{"formula": "Ti6Zn2CN", "sg": "Fm-3m", "xc": "DFT-r2SCAN", "bulk modulus B [GPa]": 167}
{"formula": "Ba2TiSe4", "sg": "I4/mmm", "xc": "r²SCAN+rVV10", "bulk modulus B [GPa]": 55}